Computed values

bare m-ZrO2(-111), band of the rock of CH3 bonded to N (mixed with the antisymmetric N-C stretch of CH3 bonded to N; the 3rd highest in wavenumber of 3 such; one mode per cell) at the reacting site after the step SiMe3(NMe2) → SiMe3* + NMe2*, cell area 1.3 nm² / PBEsol (remark: not checked against measurements; the product may have lower forms; rough, from few k-points) / infrared intensity (per cell, summed over both in-plane directions) 15 km/mol